crystal & space group & theory & formation energy [eV per atom] \\
\hline
MgIn11 & P4/mmm & r2SCAN & 0.0 \\